Calculated properties

ordered Mg0.2Zn0.8Se0.2Te0.8 (100) [Imm2, orthorhombic] (4.4 Å thick layer) was studied in PBE, where its surface energy γ equals 0.20 J/m².
Within PET-MAD-S 1.6 (machine-learned potential), the (001) surface of Ag2Se [P212121] (3.8 Å film) is found to have a surface energy γ of 0.35 J/m².